Computed values

Task: estimate the r²SCAN result for RbTlBeF4 [P21/m].
Answer: formation energy relative to the convex hull 24 meV atom⁻¹, atomization energy per atom 4.40 eV per atom, crystal density 4.94 g/cc and E_form (SOC) -2.923 eV per atom

Task: estimate the r²SCAN+rVV10 result for C10H7Br5O2 [#9].
Answer: formation energy relative to the convex hull 237 meV atom⁻¹, atomization energy per atom 4.57 eV per atom and crystal density 2.80 g/cc